formula  space group  method  λe-ph  percentage of the electron-phonon coupling constant λ from the three lowest branches [%]  Tc [K]  Tc^aniso [K]  electronic heat capacity coefficient renormalised by electron-phonon coupling [mJ/(K² mol of formula units)]  density of states at the Fermi level for both spins [per eV per atom]
Y2PdPt3Al2  P3m1  PBEsol with spin–orbit coupling  0.35  24  0.00  0.10  14  0.53